Calculated properties

optB88-vdW//r2SCAN+rVV10 gives Mo(CO)6 adsorbed on a full inhibitor layer of butanal (bound by butanal → C4H7O* + ½ H2; 5.6 per nm²) on clean (100) surface of TiN (1.78 nm² supercell) (remark: not checked against measurements) an adsorption energy for molecular (undissociated) adsorption, negative if favorable of -0.74 eV.

r2SCAN+rVV10 predicts that dicarbonyl(cyclopentadienyl)cobalt adsorbed on a full inhibitor layer of acetic acid (bound by AcOH → C2H3O2* + ½ H2; 6.7 per nm²), less one molecule per cell, on bare Cu(111) (1.48 nm² cell) (remark: not checked against measurements) has an adsorption energy for molecular (undissociated) adsorption, negative if favorable of -0.69 eV.

HSE06-D3(BJ)//r2SCAN+rVV10 gives MoO2Cl2 adsorbed on a full inhibitor layer of aniline (bound by aniline → C6H6N* + H*; 1.7 per nm²) on bare amorphous HfO2 substrate (1.19 nm² supercell) (remark: not checked against measurements; one patch of a glass that a learned potential made) an adsorption energy for molecular (undissociated) adsorption, negative if favorable of -1.83 eV.

optB88-vdW//r2SCAN+rVV10 predicts that tris(dimethylamino)silane adsorbed on a full inhibitor layer of (dimethylamino)trimethylsilane (bound by SiMe3(NMe2) + H* → SiC3H9* + C2H7N; 0.7 per nm²) on methylated amorphous SiO2 as a model for SiOCH, with 2.8 Si–CH3 nm⁻² and 1.4 OH nm⁻² (1.45 nm² supercell) (remark: not checked against measurements; one patch of a glass that a learned potential made; the slab may have a lower form) has an adsorption energy for molecular (undissociated) adsorption, negative if favorable of -1.03 eV.

r2SCAN+rVV10 predicts that HfCl4 adsorbed on a full inhibitor layer of FC6H4NH2 (bound by FC6H4NH2 → C6H5NF* + ½ H2; 2.7 per nm²) on bare W(110) slab (1.48 nm² supercell) (remark: not checked against measurements) has an adsorption energy for molecular (undissociated) adsorption, negative if favorable of -0.68 eV.

optB88-vdW//r2SCAN+rVV10 predicts that tetrakis(dimethylamido)hafnium adsorbed on (0001) surface of ruthenium with all fcc hollow sites occupied by hydrogen atoms (1.01 nm² supercell) (remark: not checked against measurements) has an adsorption energy for molecular (undissociated) adsorption, negative if favorable of -1.19 eV.